Calculated properties

Calculations on Cu$_{3}$Sn [P6$_{3}$/mmc, #194] with GGA-PBEsol yield an average DOS within approximately ±0.2 eV of the Fermi level of 0.259 states/eV per atom.
With HSE, we obtain for the (100) CaRuCoSi$_{2}$ surface [I-4m2, #119] (thickness t = 12.0 Å) a calculated electronic band gap of 0.00 eV.
Calculations on a (10-10)-oriented film of Zr$_{3}$RhCo$_{2}$Ga$_{3}$ (≈12-Å-thick layer with the outermost Co substituted by Mn, indices in the ordered crystal's lattice basis) with r²SCAN (remark: doubtful: the cells may be in different spin or electronic states, so their differences needn't come from the stated change) yield an average DOS within approximately ±0.2 eV of the Fermi level of 0.576 states/eV per atom.
Calculations on the point defect $\mathrm{Ga_{P}}^{0}$ (site 4 of 4) in GaAl$_{6}$P$_{4}$As$_{3}$ [R3m, #160] (supercell size: 42 atoms, reference: pure elements) with PET-OMat-S (machine-learned potential) yield an E$_{f}$ of 3.35 eV.
With rev-vdW-DF2, we obtain for Cd substituting for Zn in W2Ir3Zn [P4/mmm] (1 in 4) (remark: doubtful: it includes the strain energy of another functional's geometry) a ΔE$_{sub}$ of 0.97 eV.
Calculations on the point defect $\mathrm{O_{i}}^{0}$ in Tl$_{2}$InBiBr$_{6}$ [R3, #146] (simulation box of 30 atoms) with DD-r2SCANH yield a calculated width of the largest electronic gap close to E$_{F}$ of 2.405 eV and a calculated E$_{LUMO}$ − E$_{HOMO}$ of 2.405 eV.
Calculations on Ge substituting for O in AgNCO [P21/m] (1 in 8) with r2SCAN+D3(BJ) yield a calculated width of the largest electronic gap close to E$_{F}$ of 0.974 eV and a calculated E$_{LUMO}$ − E$_{HOMO}$ of 0.496 eV.
With LDA, we obtain for a (100)-oriented film of AgAl (approximately 9 Å thick, {110} in cubic notation) a calculated electronic band gap of 0.00 eV.
With MACE-MPA-0 (machine-learned potential), we obtain for TiTeSe$_{4}$O$_{12}$ [P-1, #2] (remark: doubtful: the cell and its end members may not have kept one structure) a ΔE$_{mix}$ vs. P21/c TeSe$_{2}$O$_{6}$ and P21/c TiSe$_{2}$O$_{6}$ of -1.377 meV atom⁻¹.
Calculations on the point defect $\mathrm{V_{Cl}}^{0}$ (site 1 of 2) in Na$_{2}$LiScCl$_{6}$ [R3, #146] (simulation box of 40 atoms) with HSE yield a calculated width of the largest electronic gap close to E$_{F}$ of 4.417 eV, a total magnetic moment per cell of 1 μB, a maximum local spin moment of 0.503 μB and a calculated E$_{LUMO}$ − E$_{HOMO}$ of 1.069 eV.
Calculations on the (010) Ca$_{2}$CdSb$_{2}$ surface [Pnma, #62] (thickness t = 6.9 Å) with SevenNet-0 (machine-learned potential) yield a γ$_{surf}$ of 0.60 J/m².
With MS-B86bl, we obtain for the point defect $\mathrm{As_{Bi}}$ in NaMnBi [P4/nmm, #129] (1-in-8 replacement) (remark: doubtful: it includes the strain energy of another functional's geometry) a ΔE$_{sub}$ of -0.78 eV.
With GGA-PBEsol, we obtain for Rb2MgCl2Br2 [I4/mmm] a m$_{h}$* (harmonic average over directions) of 1.809 mₑ, an isotropic shear modulus μ (Hill approximation) of 9.79 GPa, an aggregate Young's modulus Y (VRH) of 25.43 GPa, a C11 of 42.80 GPa and a C12 of 13.33 GPa.
Calculations on CrPd$_{3}$Au [C2/c, #15] with r2SCAN+rVV10 (remark: not the ground state) yield an average DOS within approximately ±0.2 eV of the Fermi level of 0.996 states/eV per atom, a degree of spin polarisation around E$_{F}$ of 58.80 % and a maximum local spin moment of 3.618 μB.
Calculations on La$_{4}$InTe$_{3}$ [I4/mmm, #139] with MACE-MPA-0 (machine-learned potential) yield a C44 of 10.95 GPa, a polycrystalline Poisson's ratio ν (Hill average) of 0.295, a longitudinal acoustic velocity (polycrystalline average) of 3.527 km s⁻¹, a v$_{t}$ (polycrystal) of 1.903 km s⁻¹ and a Debye temperature Θ$_{D}$ from the average sound velocity of 194.3 K.
With r²SCAN, we obtain for Ta$_{4}$NbVN$_{6}$ [P-6, #174] an average DOS within approximately ±0.4 eV of the Fermi level of 0.156 states/eV per atom.
Calculations on Rh$_{4}$Ni$_{5}$ [I4/mmm, #139] with r²SCAN yield a net magnetization of 0.84 μB/atom.
Calculations on CsTl3Cd2Ti2O8 [P-4] with GGA-PBEsol yield an effective mass of electrons of 1.14 mₑ.
With PET-OMat-S (machine-learned potential), we obtain for Rb$_{2}$GeClBr$_{3}$ [Immm, #71] an isotropic shear modulus μ (Hill approximation) of 7.43 GPa, an aggregate Young's modulus Y (VRH) of 19.37 GPa, a polycrystalline Poisson's ratio ν (Hill average) of 0.303, a longitudinal acoustic velocity (polycrystalline average) of 2.803 km s⁻¹, a v$_{t}$ (polycrystal) of 1.489 km s⁻¹ and a Debye temperature Θ$_{D}$ from the average sound velocity of 149.1 K.
With optB88-vdW, we obtain for the point defect $\mathrm{Pb_{Sn}}$ in TiSnTaSe$_{6}$ [P3m1, #156] (1-in-4 replacement) an average DOS within approximately ±0.4 eV of the Fermi level of 0.416 states/eV per atom.
Calculations on the (101) Sc$_{3}$CuAl$_{2}$ surface [P4/mmm, #123] (thickness t = 12.3 Å) with HISS yield a calculated electronic band gap of 0.00 eV.
Calculations on the point defect $\mathrm{Ba_{Rb}}$ in RbF$_{2}$ [I4/mmm, #139] (1-in-8 replacement) with r²SCAN yield an average DOS within approximately ±0.4 eV of the Fermi level of 0.854 states/eV per atom.
With SOGGA, we obtain for the (110) Fe$_{4}$Pt$_{3}$Ni surface [P4/mmm, #123] (thickness t = 3.8 Å) (remark: doubtful: it includes the strain energy of another functional's geometry) a γ$_{surf}$ of 2.63 J/m².
With LDA, we obtain for a 2D form of 6H-plumbous iodide (3-layer) an ionisation energy of 6.46 eV.
With r²SCAN, we obtain for the point defect $\mathrm{C_{S}}$ in La$_{3}$S$_{4}$ [I-43d, #220] (1-in-16 replacement) a length of lattice vector a of 8.740 Å, an average distance from the dopant site to its 9 nearest neighbors of 3.055 Å and a change in average atomic volume of -0.654 %.
Calculations on Hg substituting for Cu in Cu2SnTe3 [Imm2] (1 in 10) with GGA-PBEsol (remark: doubtful: it relaxed to a cell whose proportions differ from the given one's by over 8%) yield a ΔE$_{sub}$ of 0.26 eV.
With GGA-PBEsol, we obtain for Ti2Mo3Si4 [P21/c] a bulk modulus of 200 GPa.
With HSE, we obtain for a neutral Ti-on-Ga antisite (next to 1 Hf and 8 Ti) in HfTi3Ga2 [Pmc21] (24-atom cell) an average DOS within approximately ±0.4 eV of the Fermi level of 0.717 states/eV per atom.
With optB88-vdW, we obtain for the point defect $\mathrm{Ir_{Ti}}$ in titanium trisulphide [P2$_{1}$/m, #11] (1-in-8 replacement) (remark: doubtful: it includes the strain energy of another functional's geometry) a ΔE$_{sub}$ of 5.12 eV.
Calculations on Ca substituting for Y in Y2WO6 [P42/mnm] (1 in 8) with r²SCAN yield a length of lattice vector a of 4.976 Å, a cell length c of 9.936 Å, an average distance from the dopant site to its 6 nearest neighbors of 2.322 Å and a change in average atomic volume of 0.715 %.
With r²SCAN, we obtain for the (110) HgGeSb$_{2}$ surface [I-42d, #122] (thickness t = 9.0 Å) a γ$_{surf}$ of 0.41 J/m².
Calculations on the point defect $\mathrm{Au_{Cu}}$ in Pd$_{6}$CuAs [C2/m, #12] (1-in-4 replacement) with BEEF-vdW yield an average DOS within approximately ±0.4 eV of the Fermi level of 0.785 states/eV per atom.